Calculated properties

1. tetragonal SrTiO3 in I4/mcm, Re on Ti's site, net spin 1 μB at charge +2 and 2 μB at charge +1: r2SCAN (remark: depends on the cell's size; may include a distortion of the host itself; such values missed their lab check) Franck–Condon relaxation energy in charge state +2 after a vertical transition from charge state +1 0.74 eV, mean number of phonons emitted (Huang–Rhys factor) on relaxing in charge state +2 from the charge +1 geometry 13, effective phonon frequency ħΩ for charge state +2 in the +2/+1 configuration coordinate diagram 46 meV, Franck–Condon relaxation energy in charge state +1 after a vertical transition from charge state +2 0.68 eV, mean number of phonons emitted (Huang–Rhys factor) on relaxing in charge state +1 from the charge +2 geometry 12, effective phonon frequency ħΩ for charge state +1 in the +2/+1 configuration coordinate diagram 44 meV
2. 3C-SiC in F-43m, C on Si's site next to interstitial H, 3C polytype, charge +1, C3v symmetry, local vibrational mode: the 3rd highest of 4, mostly of atoms other than the defect's H and C, in a phonon gap: RPBE at r2SCAN's lattice (remark: its lab check passed, but had no case like this) ω_harm (90-site cell, 1 k-point) 666 cm^-1
3. corundum (alumina), zinc-fluorine pair (Zn_Al–F_O), charge -1, spin 1/2, about C1 symmetry, nucleus: O with 3 Al at 1.81 to 1.90 Å and 1 Zn at 1.93 Å, 1.93 Å from the atom with the most spin: r2SCAN on HSE06 geometries (remark: this charge is never the stable one) ¹⁷O quadrupolar coupling constant CQ 1.83 MHz, net unpaired spin inside the atomic Voronoi polyhedron 0.047 electrons
4. amorphous oxide with a metal composition of In:Ga:Zn = 2:1:3, O atom (bonded to 2 In and 1 Zn; 3.27 Å from the defect) at an O vacancy holding one H (charge +1; as H on metal; the missing O was bonded to 4 In; nearest metals In at 2.1 Å, In at 2.2 Å, In at 2.4 Å, In at 2.7 Å and Zn at 3.0 Å): r2SCAN (remark: not checked against measurements; a learned potential made the glass; without the cell's charged background, about 0.2 eV higher per unit of positive charge; with the core hole its sign may differ) O 1s XPS binding energy shift (initial-state approximation) referenced to the mean of all O sites in the defect-free film -0.44 eV, initial-state chemical shift of the O 1s XPS binding energy from the same atom's defect-free value 0.09 eV
5. amorphous HfO2 on amorphous In3GaZn2O8, O atom (bonded to 1 H at 0.99 Å, 1 Zn at 2.13 Å, 1 Hf at 2.20 Å and 1 In at 2.37 Å; bonded to the added H; 0.6 Å into the amorphous In3GaZn2O8 from the interface) at an O vacancy with added H (charge +3; 1.1 Å into the amorphous In3GaZn2O8 from the interface) in a stack: HSE06 (remark: one small model of the interface; includes a wider rearrangement of the stack; atoms move off their sites; the passivant doesn't stay bonded at the defect) q_IAO(O) in the ground state -0.87 e
6. gaseous HfBr(NMe2)3, name: bromotris(dimethylamido)hafnium: binary-encounter-Bethe (BEB) theory on G0W0 levels//ωB97X-D3(BJ) (remark: not checked against measurements) electron-impact ionisation rate coefficient for Maxwellian electrons at kT = 2 eV 1.4e-15 m³/s, electron-impact ionisation rate coefficient for Maxwellian electrons at kT = 3 eV 9.5e-15 m³/s, electron-impact ionisation rate coefficient for Maxwellian electrons at kT = 5 eV 5.5e-14 m³/s, electron-impact ionisation rate coefficient for Maxwellian electrons at kT = 10 eV 2.6e-13 m³/s
7. InGaZnO4 (amorphous), O atom (bonded to 2 In and 2 Zn; 2.49 Å from the defect) at an O vacancy holding one H (charge -1; as H on metal; the missing O was bonded to 1 In and 2 Ga; nearest metals Ga at 1.7 Å, Ga at 1.8 Å, In at 2.4 Å, Zn at 2.8 Å and Zn at 3.2 Å): LAK on r2SCAN geometries (remark: such values missed their lab check; a learned potential made the glass; metals trap two of the electrons, and in HSE06 such forms are almost never as stable as charge +1) ¹⁷O C_Q 1.72 MHz
8. wurtzite AlN with 12.5% Li and 25% Si on the cation sublattice, stress-free, one quasi-random Al30Si12Li6N48 cell, uniform polarization reversal through the layered hexagonal structure: LDA (remark: not checked against measurements) ΔEsw (switching barrier) 185.7 meV per formula unit, ΔE between final and initial polarization states, E_final − E_initial, with dopants kept on their original sites -0.6 meV per formula unit, spontaneous polarization Ps (half the switched charge along c) 140.6 μC cm⁻²